r2SCAN meta-GGA predicts that monoclinic AsSc4SeTe2 (P2/m, monoclinic) has a Re(ε) at 633 nm of 2.5 and an imaginary part of the relative permittivity at 633 nm of 6.7.
r2SCAN+rVV10 predicts that BaSnBi (Immm) has a Re(ε) at 633 nm of 3.2 and an imaginary part of the relative permittivity at 633 nm of 14.
r2SCAN meta-GGA gives tetragonal Ca3Mg2 (P4/mbm, tetragonal) a Re(ε) at 633 nm of -10 and an imaginary part of the relative permittivity at 633 nm of 3.4.
r2SCAN+rVV10 predicts that NaCl-type yttrium monobismuthide has a Re(ε) at 633 nm of 9.7 and an imaginary part of the relative permittivity at 633 nm of 13.